DFT results

reaction LaOF⁺(g) → LaF⁺(g) + O(g)
functional: ωB97M-V//ωB97X-D3(BJ)
remark: not checked against measurements
dissociation energy at 0 K: 4.33 eV

ReOCl2⁻(g) → ReCl2⁻(g) + O(g)
functional: ωB97M-V//ωB97X-D3(BJ)
remark: not checked against measurements
dissociation energy at 0 K: 5.98 eV

gas-phase dissociation InF3(PMe3)⁺ (in loosely held pieces) → InF3 + PMe3⁺
functional: ωB97M-V//ωB97X-D3(BJ)
remark: not checked against measurements
dissociation energy at 0 K: 0.43 eV

MnBr2⁺ + O dissociation channel of the isolated, rearranged MnOBr2⁺ ion
functional: ωB97M-V//ωB97X-D3(BJ)
remark: not checked against measurements; unsure, as CCSD(T) disagrees; spin-contaminated
dissociation energy at 0 K: 2.71 eV

the gas-phase dissociation La(vinyl)Cl2⁺ (rearranged) → LaCl2 + C2H3⁺
functional: ωB97M-V//ωB97X-D3(BJ)
remark: not checked against measurements
dissociation energy at 0 K: 3.70 eV

gas-phase dissociation GeMe(OMe)3⁻ → GeMe(OMe)2 + OCH3⁻
functional: ωB97M-V//ωB97X-D3(BJ)
remark: not checked against measurements; the ion is at best metastable
dissociation energy at 0 K: 2.05 eV

gas-phase dissociation GeMeCl2⁻ → GeCl2 + CH3⁻
functional: ωB97M-V//ωB97X-D3(BJ)
remark: not checked against measurements
dissociation energy at 0 K: 4.08 eV

reaction BH2(NH3)⁺(g) → BH2⁺(g) + NH3(g)
functional: ωB97M-V//ωB97X-D3(BJ)
remark: not checked against measurements
dissociation energy at 0 K: 3.91 eV

gas-phase dissociation AlMe3(py)⁺ → AlMe2(py) + CH3⁺, py: pyridine
functional: ωB97M-V//ωB97X-D3(BJ)
remark: not checked against measurements
dissociation energy at 0 K: 5.30 eV

the gas-phase dissociation NiCp(OH)⁺ → NiCp + OH⁺
functional: ωB97M-V//ωB97X-D3(BJ)
remark: not checked against measurements; spin-contaminated
dissociation energy at 0 K: 8.72 eV

H loss from gas-phase CF3SH⁺ to give rearranged CF3S⁺, parent molecule: trifluoromethanethiol
functional: ωB97M-V//ωB97X-D3(BJ)
remark: not checked against measurements
dissociation energy at 0 K: 2.51 eV

the gas-phase dissociation SiCl3(NMe2)⁻ → SiCl3 + NMe2⁻
functional: ωB97M-V//ωB97X-D3(BJ)
remark: not checked against measurements
dissociation energy at 0 K: 3.92 eV

gas-phase dissociation Hf(NMe2)4⁺ → Hf(NMe2)3⁺ + NMe2
functional: ωB97M-V//ωB97X-D3(BJ)
remark: not checked against measurements
dissociation energy at 0 K: 2.43 eV

the gas-phase dissociation SiCl2(NEt2)⁺ → SiCl2 + NEt2⁺ (rearranged)
functional: ωB97M-V//ωB97X-D3(BJ)
remark: not checked against measurements
dissociation energy at 0 K: 0.77 eV

loss of F⁻ from gaseous HfF4(CO)⁻ to give HfF3(CO)
functional: ωB97M-V//ωB97X-D3(BJ)
remark: not checked against measurements
dissociation energy at 0 K: 4.39 eV

loss of I⁻ from gaseous ZrClI⁻ to give ZrCl
functional: ωB97M-V//ωB97X-D3(BJ)
remark: not checked against measurements; a ground state's spin is unsure
dissociation energy at 0 K: 2.54 eV

gas-phase dissociation B(OEt)3⁺ → B(OEt)2⁺ + OEt
functional: ωB97M-V//ωB97X-D3(BJ)
remark: not checked against measurements; a structure keeps a stray imaginary mode
dissociation energy at 0 K: 1.72 eV

the gas-phase dissociation Ru(dmbd)(CO)⁺ → Ru(dmbd)⁺ + CO, dmbd: 2,3-dimethylbutadiene
functional: ωB97M-V//ωB97X-D3(BJ)
remark: not checked against measurements; far from the other functionals
dissociation energy at 0 K: 1.48 eV

gas-phase dissociation TiF2(NMe2)⁻ → TiF(NMe2) + F⁻
functional: ωB97M-V//ωB97X-D3(BJ)
remark: not checked against measurements; a ground state's spin is unsure
dissociation energy at 0 K: 3.71 eV

the gas-phase dissociation ZnH(vinyl)⁺ → ZnH⁺ + C2H3
functional: ωB97M-V//ωB97X-D3(BJ)
remark: not checked against measurements
dissociation energy at 0 K: 2.10 eV

gas-phase dissociation Sn(allyl)Cl3⁺ (rearranged) → Sn(allyl)Cl2 + Cl⁺
functional: ωB97M-V//ωB97X-D3(BJ)
remark: not checked against measurements
dissociation energy at 0 K: 7.60 eV

gas-phase dissociation BBr3(thf)⁺ → BBr2(thf)⁺ + Br, thf: tetrahydrofuran
functional: ωB97M-V//ωB97X-D3(BJ)
remark: not checked against measurements
dissociation energy at 0 K: 0.18 eV

gas-phase dissociation ZnCpMe⁺ (rearranged) → ZnMe⁺ + Cp
functional: ωB97M-V//ωB97X-D3(BJ)
remark: not checked against measurements
dissociation energy at 0 K: 2.18 eV

the gas-phase dissociation GaH3(PH3)⁺ (in loosely held pieces) → GaH2(PH3)⁺ + H
functional: ωB97M-V//ωB97X-D3(BJ)
remark: not checked against measurements
dissociation energy at 0 K: 1.16 eV

the gas-phase dissociation HfCl(NMe2)3⁺ → HfCl(NMe2)2⁺ + NMe2
functional: ωB97M-V//ωB97X-D3(BJ)
remark: not checked against measurements
dissociation energy at 0 K: 2.72 eV

Nb(O)H2⁻(g) → Nb(O)H⁻(g) + H(g)
functional: ωB97M-V//ωB97X-D3(BJ)
remark: not checked against measurements; a ground state's spin is unsure
dissociation energy at 0 K: 3.37 eV

AsO2 + F⁺ dissociation channel of isolated AsO2F⁺
functional: ωB97M-V//ωB97X-D3(BJ)
remark: not checked against measurements
dissociation energy at 0 K: 9.01 eV

gas-phase dissociation nPrCHO⁺ → CH2CH2CHO + CH3⁺, parent molecule: butanal
functional: ωB97M-V//ωB97X-D3(BJ)
remark: not checked against measurements
dissociation energy at 0 K: 3.82 eV

the gas-phase dissociation V(SiH3)Cl3⁻ → V(SiH3)Cl2 + Cl⁻
functional: ωB97M-V//ωB97X-D3(BJ)
remark: not checked against measurements; unsure, as CCSD(T) disagrees
dissociation energy at 0 K: 3.42 eV

reaction PH2(NCO)⁺(g) → PH2⁺(g) + NCO(g)
functional: ωB97M-V//ωB97X-D3(BJ)
remark: not checked against measurements
dissociation energy at 0 K: 3.96 eV

CoCl2⁺ + O dissociation channel of the isolated, rearranged CoOCl2⁺ ion
functional: ωB97M-V//ωB97X-D3(BJ)
remark: not checked against measurements; unsure, as CCSD(T) disagrees
dissociation energy at 0 K: 1.74 eV

gas-phase dissociation In(OiPr)3⁻ → In(OiPr)2⁻ + OiPr
functional: ωB97M-V//ωB97X-D3(BJ)
remark: not checked against measurements
dissociation energy at 0 K: 1.91 eV